Ni2VPO7 (Cm), neutral O vacancy (site 3 of 5), 33-atom cell; DFT-r2SCAN; average outward relaxation of the first-neighbor shell around the defect: -0.156 Å; maximum atomic displacement in the host lattice: 0.196 Å
ScCu8Sn3 (P3m1, no. 156), Sn_Cu⁰ defect (site 2 of 4), supercell of 36 atoms; DFT-r2SCAN; average outward relaxation of the first-neighbor shell around the defect: 0.098 Å; maximum atomic displacement in the host lattice: 0.270 Å